Within DD-RSH-CAM, Ba<sub>Hf</sub> in cubic Hf<sub>3</sub>N<sub>4</sub> (substitution level 1/12) is found to have a computed widest band gap in the vicinity of the Fermi level of 2.332 eV and a computed E<sub>LUMO</sub> − E<sub>HOMO</sub> of 2.332 eV. Experiment gives undoped Hf3N4 (cubic Th3P4 type, I-43d) a band gap of 1.8 eV (nearly direct; spectroscopy combined with theory, soft X-ray spectroscopy).
Within PBEsol, Sc<sub>Au</sub> in Au [No. 229] (substitution level 1/32) (remark: doubtful) is found to have a substitution energy E<sub>sub</sub> of -2.5 eV.
Within r²SCAN+rVV10, CoNi2Al2 [I4/mmm] is found to have a ΔH<sub>f</sub> of -0.5 eV atom⁻¹.
Within HISS, Br<sub>6</sub>KNaTe [No. 149] is found to have a computed min. direct gap of 3.527 eV.
Within MACE-MPA-0 (machine-learned potential), AgBaSbSe<sub>3</sub> [No. 11] is found to have a bulk modulus of 31 GPa.
BaF<sub>6</sub>Mo(11-20) surface [No. 166] (11.2 Å slab) was studied in HSE06, where its magnetization M equals 0.2 Bohr magnetons per atom.
GaPd<sub>2</sub>Y<sub>2</sub>(1 0 1) surface [No. 127] (11.5 Å slab) was studied in r2SCAN, where its surface formation energy equals 1.3 J/m^2.
CuScZr<sub>4</sub>(1 1 0) surface [No. 123] (6.7 Å slab) was studied in vdW-DF-cx, where its electronic DOS in a window of about ±0.2 eV centered on the Fermi energy equals 1.592 states/eV per atom.
Within PBEsol+DMFT, CoMg<sub>4</sub>(0 0 1) surface [No. 15] (3.9 Å slab) is found to have a largest long-lived d-shell local moment in the paramagnetic state of 0.570 μ_B, a highest instantaneous on-site magnetic moment of the d electrons of 1.335 μ_B and a quasiparticle mass enhancement factor m*/m<sub>b</sub> of 1.743.
S<sub>Br</sub> in BrI<sub>2</sub>KSr [No. 63] (16.7% S doping) was studied in HISS (remark: doubtful: the step to a band edge, which was taken from another method's bands, may not hold here), where its computed widest band gap in the vicinity of the Fermi level equals 2.494 eV.
Ti4AlSiC2 [P-6m2] was studied in PET-OMat-S (machine-learned potential) (remark: without LO-TO splitting), where its highest phonon wavenumber at q = 0 (without LO–TO splitting) equals 636 cm-1.
Within rVV10, a sheet of NiO2 [P63mc] (1 layer) is found to have a computed bandgap energy of 1.3 eV.
Ta<sub>2</sub>Ti(1 1 0) surface [No. 139] (11.6 Å slab) was studied in PBEsol+SOC, where its electronic DOS in a window of about ±0.2 eV centered on the Fermi energy equals 1.629 states/eV per atom.
Within HSE06, Co<sub>3</sub>Rh [No. 221] is found to have a magnetization M of 1.8 Bohr magnetons per atom.
Hf<sub>2</sub>N<sub>2</sub>Se [No. 71] was studied in PBEsol (remark: without LO-TO splitting), where its highest phonon wavenumber at q = 0 (without LO–TO splitting) equals 668 cm-1.
Al<sub>2</sub>GaPSb<sub>2</sub>(1 0 0) surface [No. 44] (10.5 Å slab) was studied in HSE06, where its computed bandgap energy equals 1.3 eV.
Within rev-vdW-DF2, a sheet of ZrSnS3Se [Cm] (2 layers) (remark: doubtful: the smearing may have much effect on the result) is found to have a CBM depth below vacuum of 6.3 eV.
Within PET-MAD-S 1.6 (machine-learned potential), Si substituting for Ge in IrGe2 [Fm-3m] (1 in 16) is found to have a substitution energy E<sub>sub</sub> of -0.4 eV.
Within HSE06, Al<sub>3</sub>V<sub>5</sub>(1 0 0) surface [No. 139] (3.7 Å slab) (remark: doubtful: it includes the strain energy of another functional's geometry) is found to have a surface formation energy of 2.2 J/m^2.
Within LDA, neutral V<sub>Na</sub> (next to 3 S and 3 Se) in Na<sub>2</sub>Nb<sub>2</sub>SSe<sub>3</sub> [No. 156] (relative to the pure elements, supercell of 32 atoms) (remark: doubtful: it includes the strain energy of another functional's geometry) is found to have a formation energy E<sub>f</sub> of 1.4 eV.
Ag<sub>3</sub>Ga<sub>2</sub>Sc<sub>2</sub> [No. 65] was studied in PBEsol, where its lowest zone-center optical phonon frequency (negative if imaginary) equals 60.85 cm-1.
Within PBEsol, CoNbSi [No. 129] is found to have a ΔH<sub>f</sub> of -0.8 eV atom⁻¹.
Pb<sub>Al</sub> (site 5 of 5) in Ag<sub>3</sub>Al<sub>5</sub> [No. 99] (substitution level 1/20) was studied in PBEsol, where its electronic DOS in a window of about ±0.4 eV centered on the Fermi energy equals 0.335 states/eV per atom.
Within r2SCAN, Co<sub>Rh</sub> in F<sub>6</sub>InRh [No. 148] (substitution level 1/4) is found to have a total magnetic moment per cell of 4 μ_B and a largest single-site spin moment (m<sub>max</sub>) of 3.145 μ_B.
AgIrO<sub>6</sub>PdPt [No. 146] was studied in SevenNet-0 (machine-learned potential), where its elastic stiffness c44 equals 36.07 GPa, its highest zone-center phonon frequency of the computed cell equals 529.3 cm-1, its enthalpy of mixing ΔH<sub>mix</sub> from the R3 end members IrPt<sub>2</sub>AgO<sub>6</sub> and IrPd<sub>2</sub>AgO<sub>6</sub> equals 1.912 meV atom⁻¹, its polycrystalline Poisson's ratio ν (Hill average) equals 0.412, its speed of sound (longitudinal, polycrystalline) equals 4.221 km s⁻¹ and its polycrystalline transverse sound velocity equals 1.633 km s⁻¹.
BiBrMnSe<sub>2</sub>(0 1 0) surface [No. 62] (8.0 Å slab) was studied in HSE06 (remark: not the ground state), where its ionisation energy equals 6.0 eV.
Li<sub>Cu</sub> in BaCu<sub>2</sub>Si [No. 166] (substitution level 1/16) was studied in vdW-DF-C09 (remark: doubtful: it includes the strain energy of another functional's geometry), where its substitution energy E<sub>sub</sub> equals 0.0 eV.
AlRhRuSi [No. 216] was studied in r2SCAN, where its computed bandgap energy equals 0.0 eV.
Within PBEsol, Pb<sub>Sb</sub> in SSb<sub>3</sub>Zr<sub>5</sub> [No. 193] (substitution level 1/12) is found to have an electronic DOS in a window of about ±0.4 eV centered on the Fermi energy of 0.550 states/eV per atom.
A neutral Cl vacancy in Ag2RhCl6 [R-3] (36-atom cell) was studied in HSE12s, where its electronic DOS in a window of about ±0.4 eV centered on the Fermi energy equals 0.542 states/eV per atom.
Within PBEsol, Gd<sub>La</sub> in LaMg<sub>2</sub>Pd<sub>2</sub> [No. 139] (substitution level 1/5) is found to have a unit-cell parameter a of 4.095 Å, a c of 12.38 Å, an average distance from the impurity site to the 8 nearest atoms of 3.162 Å and an atomic volume change ΔΩ/Ω<sub>0</sub> of -0.939 %.
Within HSE06, Hf<sub>2</sub>MoPtSi<sub>2</sub>(0 1 0) surface [No. 31] (13.4 Å slab) is found to have a work function Φ of 4.8 eV.